DFT results

Calculations on a Ga atom (with a share of the trapped electrons; neighbours O at 1.88, 1.88 and 1.94 Å; nearest metal In at 2.84 Å; 1.5 Å from the defect) at an O vacancy (charge 0; the missing O was bonded to 2 In and 1 Ga; nearest metals Ga at 1.5 Å, In at 1.8 Å, In at 2.5 Å, Ga at 3.4 Å and Zn at 3.5 Å) in amorphous In-Ga-Zn-O (In:Ga:Zn = 3:1:2) with LAK on r2SCAN geometries (remark: such values missed their lab check; a learned potential made the glass) yield a ⁷¹Ga C_Q of -11.1 MHz and an asymmetry ηQ of the quadrupole coupling tensor of 0.34.

With r2SCAN, we obtain for polar orthorhombic ZrO₂ whose cation sites are 6.25% La and 6.25% Y, with 3.12% of the O sites vacant to compensate (unstressed, one Zr₂₈La₂Y₂O₆₂ special quasi-random structure, single-domain, long axis labelled 1, positive 3 along the polarization relative to the fluorite parent phase) (remark: not checked against measurements; the polar phase is strongly distorted) a stiffness matrix element C11 of 313 GPa, a stiffness matrix element C22 of 370 GPa, a stiffness matrix element C33 of 371 GPa, a stiffness matrix element C23 of 131 GPa, a stiffness matrix element C13 of 104 GPa and a stiffness matrix element C12 of 133 GPa.

With r2SCAN, we obtain for w-GaN:Lu with Lu at 16.7% of cation sites ((0001) film, εxx = εyy = -3%, single SQS cell (Ga₄₀Lu₈N₄₈)) (remark: not checked against measurements) a k_t² of 0.8 %.

Calculations on the aqueous cleavage of the Si-Cl bond of SiCl3-Cl by acid hydrolysis with H3O⁺ (3 further explicit waters, etchant at 1 mol/L, associative path) with ωB97M-V/C-PCM//B3LYP-D4 (remark: this method missed its lab check; probably too high, as the hydronium must stay beside the bond) yield an overall free-energy barrier ΔG‡ (25 °C, largest climb from the reactants or any earlier minimum) of 102.1 kJ mol⁻¹ and a per-bond log10 TST rate (rate in s⁻¹) for 1 M etchant at T = 25 °C of -5.1.

Calculations on the aqueous cleavage of the Si-N bond of Si(NH2)(OH)2-NH2 (a cluster model of silicon nitride) by H3PO4 (3 further explicit waters, etchant at 1 mol/L, associative path) with PBE0-D3(BJ)/SMD//B3LYP-D4 (remark: this method missed its lab check; ωB97M-V's Si-N barriers are far below those from measured etch rates) yield an overall free-energy barrier ΔG‡ (25 °C, largest climb from the reactants or any earlier minimum) of 36.5 kJ mol⁻¹ and a per-bond log10 TST rate (rate in s⁻¹) for 1 M etchant at T = 25 °C of 6.4.

Calculations on a Si atom (in H9NSi3; bonded to 2 H and N, and to N of the surface) of reacted trisilylamine (rearranged) on bare, unpassivated (100) TiN (adsorbed at an areal density of 0.86/nm²) with r2SCAN on r2SCAN+rVV10 geometries (remark: other products may be lower) yield a ground-state Bader charge of Si of 2.83 e, a final-state partial charge on Si from Bader analysis, including the charge of the core hole of 2.23 e and a core-hole-induced increase in the adsorbate's Bader electron count (overestimates CT) of 0.77.

With PBEsol ΔSCF on r2SCAN+rVV10 geometries, we obtain for a Hf atom (in C9H24HfN3; bonded to 3 N, and to 3 O of the surface) of the adsorbed product of the step O-H* + Hf(NEtMe)4 → O-Hf(NEtMe)3* + HNEtMe on hydroxylated β-Ga₂O₃(010) surface with 5.8 terminal and 5.8 bridging OH groups per nm² (adsorbed at an areal density of 0.73/nm²) (remark: its lab check passed, but had no case like this; its calibration, in a metal, may not carry over; the product may have lower forms; less sure for a transition metal in a compound) a binding energy Eb of the hafnium 4f7/2 level with respect to the vacuum level of the surface without adsorbates (calibrated to one measured line) of 19.65 eV.

With LC-ωPBE-D3(BJ)/SMD//B3LYP-D4, we obtain for the transformation of HCl plus SiH₂(SiH₃)₂ into H₂ plus SiHCl(SiH₃)₂ under aqueous conditions (un-ionized molecules at 1 M in pure water, without explicit solvation) (remark: checked against only a few measurements) a Gibbs free energy change for the reaction at 25 °C of -55.1 kJ mol⁻¹.

Calculations on an isolated system of one neutral silicon atom and one neutral technetium atom (energetically lowest electronic state obtained) with scalar-relativistic r2SCAN yield a HOMO eigenvalue at an interatomic distance of 0.2 Å of -4.58 eV, a HOMO eigenvalue at an interatomic distance of 0.25 Å of -4.58 eV, a HOMO eigenvalue at an interatomic distance of 0.3 Å of -4.55 eV, a HOMO eigenvalue at an interatomic distance of 0.35 Å of -4.48 eV, a HOMO eigenvalue at an interatomic distance of 0.4 Å of -3.96 eV and a HOMO eigenvalue at an interatomic distance of 0.45 Å of -3.78 eV.

With r2SCAN+rVV10//rev-vdW-DF2, we obtain for the surface reaction CH₃OH_ads → CH₂OH_ads + H_ads on Mo(110) with 10.7 × 10¹⁴ cm⁻² of preadsorbed F (cell cross-section 1.12 nm^2) (remark: the same calculation in rev-vdW-DF2 missed its lab check on clean surfaces' barriers; the layer has a lower arrangement that the search missed; the barrier may be too high, as the path starts above the reactants' lowest state; counts from the reactant's rearranged layer; the top may be too high, as its layer is in a higher form than the reactant's; any barrier to entering the layer is left out) an energy of the activated complex relative to the reactant in the gas phase of -0.18 eV.

Calculations on the gas-phase ion-pair formation e⁻ + SiCl(OMe) → Si(OMe)⁺ + Cl⁻ + e⁻ with B2GP-PLYP-D3(BJ)//ωB97X-D3(BJ) (remark: not checked against measurements) yield a 0 K thermochemical limit for the reaction of 7.23 eV.

With r2SCAN, we obtain for F_O in amorphous In-Zn oxide (In:Zn = 1:5) (charge -1, as a fluoride ion, with two electrons trapped near it, with F bonded to Zn at 2.07 Å, In at 2.24 Å, In at 2.49 Å) (remark: a learned potential made the glass; in a larger cell the conduction band may take its electrons) a maximum harmonic wavenumber ν̃_max of the defect atoms, host held fixed of 330 cm-1 and a Bader charge of that F of -0.82 e.

With rev-vdW-DF2, we obtain for the reaction Rh(acac)(CO)2* + O* → Rh(CO)2* + CH3C(O)2CHC(CH3)O* on Rh(111) precovered with 7.6 O per nm² (1.57 nm² cell, acac: acetylacetonate) (remark: this method missed its lab check on clean surfaces' barriers; the layer rearranges into a higher form than its reference, and a lower one may exist; the search may have missed a lower arrangement of the layer; the barrier may be too low, as DFT didn't follow the whole path; DFT didn't follow the whole path) an activation barrier with respect to the separately adsorbed reactants of 2.09 eV.

Calculations on N on F's site in CaF2 (Fm-3m) with DD-RSH-CAM yield a r_min(N–F), charge state q = +1 of 1.44 Å, a magnitude of the N displacement from its lattice site for defect charge +1 of 1.08 Å, a r_min(N–Ca), charge state q = 0 of 2.44 Å, a magnitude of the N displacement from its lattice site for defect charge 0 of 0.00 Å, a r_min(N–Ca), charge state q = -1 of 2.29 Å and a magnitude of the N displacement from its lattice site for defect charge -1 of 0.00 Å.

Calculations on a zinc interstitial in diamond cubic silicon (Fd3̄m) (net charge: +1, unpaired electrons: 1) with r2SCAN + T-matrix (remark: not checked against measurements; leaves out scattering by the defect's spin or reorientation) yield a phonon frequency at the scattering resonance of 2.6 THz.

Calculations on an extra O atom at an interstitial site in a stack of amorphous Al₂O₃ between TiN(001) electrodes (1.9 Å from the outermost atomic plane of the electrode at interface 1, 8.6×10¹³ cm⁻²) with LAK (remark: one site in one model; the defect moves or rebonds away from this site; includes a wider rearrangement of the stack; not checked against measurements) yield a formation energy at the metal gate Fermi level, chemical potential from O₂ molecules of -5.16 eV.

With PBEsol, we obtain for a single molybdenum atom on the (0001) face of zirconium (remark: functionals disagree on its spin) an adatom–Zr bond length (shortest) at the most stable site of 2.50 Å, a perpendicular height over the clean surface's highest atom, in the most favorable site of 1.58 Å and a magnitude of the adatom's Hirshfeld magnetic moment (spin only) at the lowest-energy site of 0.00 μB.

With PBE0-D3(BJ)//ωB97X-D3(BJ), we obtain for electron-impact ion-pair formation from gas-phase PHCl₂ giving PHCl⁺ and Cl⁻ (remark: not checked against measurements) a 0 K thermochemical limit for the reaction of 8.99 eV.

With harmonic transition-state theory on rev-vdW-DF2, we obtain for *CHCC → *CCC + *H over Ru(101̄5) (remark: this method missed its lab check on barriers) a log₁₀ of the forward rate constant kf (s⁻¹) at 200 °C of 1.6, a log₁₀ of the forward rate constant kf (s⁻¹) at 300 °C of 3.7, a log₁₀ of the forward rate constant kf (s⁻¹) at 400 °C of 5.1 and a log10 of the reverse rate coefficient in s⁻¹ per surface site at 300 °C, for unit coverages of the reacting species of 5.5.

With B3LYP-D4/C-PCM, we obtain for the Si-O bond-breaking step in wet etching of SiO₂ (modeled by the Si(OH)₃-OSi(OH)F₂ cluster) by liquid water (microsolvated by 3 additional waters, in pure water, associative channel) (remark: this method missed its lab check) a G(top) − G(bottom) at 25 °C for the two points that set the ωB97M-V barrier of 63.7 kJ mol⁻¹.

Calculations on the reaction O3* → O2* + O* on Ir(111) precovered with 9.7 O per nm² (1.03 nm² cell) with harmonic transition-state theory on rev-vdW-DF2 (remark: this method missed its lab check on clean surfaces' barriers; the layer rearranges into a higher form than its reference, and a lower one may exist; the search may have missed a lower arrangement of the layer; the barrier may be too low, as DFT didn't follow the whole path) yield a log10 of the reverse rate coefficient in s⁻¹ per surface site at 300 °C, for unit coverages of the reacting species of 4.4 and a log₁₀ of the reaction probability per gas-surface collision at 300 °C, without blocking by the layer of 0.0.

Calculations on a palladium interstitial in sinoite (disilicon dinitride oxide) with r2SCAN with HSE06 band edges (remark: a lower state may be missing; such peaks were too low in GaN) yield a luminescence peak if a centre of charge +1 captures an electron radiatively of 2.89 eV.

With HSE06 on r2SCAN geometries, we obtain for W-doped In₂O₃ (Ia-3, 9.5×10²⁰ cm⁻³, 3.12% of In sites substituted) (ordered neutral dopants, site CN = 6 (O neighbors), undoped-host lattice (r2SCAN), site sym. 2, w/o SOC) (remark: not checked against measurements; another form is close in energy, and other methods may prefer it) an EF − EC (undoped host with the same number of electrons in jellium) of 1.230 eV.

Calculations on the reaction O-Si(nPr)Cl2* + H → O-SiCl2* + C3H8 (ligand's removal by a hydrogen atom; following O-H* + Si(nPr)Cl3 → O-Si(nPr)Cl2* + HCl; the grafted Si is bonded to one O of the surface) on α-cristobalite SiO2(101) with 4.9 single silanols per nm² (1.63 nm² cell) with transition-state theory on HSE06-D3(BJ)//r2SCAN+rVV10 (remark: not checked against measurements) yield a log10 of the reaction rate per free site in s⁻¹ from the gas at 1 Torr and 100 °C of -10.5, a log10 of the reaction rate per free site in s⁻¹ from the gas at 1 Torr and 200 °C of -7.1, a log10 of the reaction rate per free site in s⁻¹ from the gas at 1 Torr and 300 °C of -4.9 and a log10 of the reaction rate per free site in s⁻¹ from the gas at 1 Torr and 400 °C of -3.4.